{"compound": "Ba2Sr3InAl5 (0001)", "space_group": "P-6m2, hexagonal", "system": "outermost layer SrIn, subsurface Ba and, on the other side, outermost layer Ba, subsurface Al", "method": "DFT (r2SCAN)", "mean surface energy γ [J/m^2]": 0.54, "average isotropic surface stress (positive = tensile) [N/m]": 0.4}
{"compound": "Ba2BiTaO6 (001)", "space_group": "C2/m, monoclinic", "system": "outermost layer a half-occupied layer of Bi, subsurface O", "method": "DFT (r2SCAN)", "surface formation energy [J/m^2]": 0.70}
{"compound": "KBiP2S6 (10-1)", "space_group": "P2_1, monoclinic", "system": "outermost layer S, subsurface 2 S, from the bulk band edges", "method": "DFT (r2SCAN)", "E_vac − E_VBM [eV]": 6.14}
{"compound": "Ba2Ti6O13 (20-1)", "space_group": "C2/m, monoclinic", "system": "outermost layer O, subsurface O and Ba, from the bulk band edges", "method": "r2SCAN+U", "E_vac − E_VBM [eV]": 3.27}
{"compound": "BaTiRuO6 (0001)", "space_group": "P312, trigonal", "system": "outermost layer a half-occupied layer of Ba, subsurface 3 O, from the bulk band edges", "method": "DFT (r2SCAN)", "E_vac − E_VBM [eV]": 3.72}
{"compound": "BaMnO(BO3)", "space_group": "Pnma, orthorhombic", "system": "(100) facet, outermost layer a half-occupied layer of O, subsurface B", "method": "r2SCAN+U", "surface formation energy [J/m^2]": 0.61}
{"compound": "C6H8Cl2CuN2 (20-1)", "space_group": "C2/m, monoclinic", "system": "outermost layer Cl, subsurface 2 H, from the bulk band edges", "method": "hybrid DFT (HSE06)", "EA [eV]": 4.78}
{"compound": "BaCu2O2", "space_group": "I4_1/amd, tetragonal", "system": "N substitutional on O", "method": "r2SCAN with HSE06 band edges", "spectral width of the emission at room temperature (h⁺ capture, initial q = -1) [eV]": 0.37}
{"compound": "BaGeF6 (10-10)", "space_group": "R-3m, rhombohedral", "system": "outermost layer F (out of 3 F), subsurface 2 F (out of 3 F) and BaGe, from the bulk band edges", "method": "hybrid DFT (HSE06)", "E_vac − E_VBM [eV]": 10.79}
{"compound": "Ag2InBS4", "space_group": "I-4", "system": "Ag vacancy, site 2c at 0 0.5 0.25", "method": "hybrid DFT (HSE06)", "(0/−1) defect level above the top of the valence band [eV]": 0.11, "(0/−1) defect level below the bottom of the conduction band [eV]": 2.04}
{"compound": "In3GaO6", "space_group": "Ia-3, cubic", "system": "Ga vacancy", "method": "r2SCAN with HSE06 band edges", "remark": "further charges may be stable", "zero-phonon line (ZPL) for electron capture at q = +1 [eV]": 1.40, "Franck–Condon relaxation energy on electron trapping by the +1 charge state [eV]": 1.60, "average phonon energy for electron capture in charge state +1 [meV]": 73, "classical electron capture barrier ΔE_b (initial charge +1) [eV]": 0.01}
{"compound": "Na4GeO4", "space_group": "P-1, triclinic", "system": "F substitutional on O, Wyckoff 2i, at 0.2 0.97 0.62 in direct coordinates", "method": "r2SCAN with HSE06 band edges", "no. of unpaired e⁻ (charge +1)": 0.00, "no. of unpaired e⁻ (charge 0)": 1, "no. of unpaired e⁻ (charge -1)": 0.00}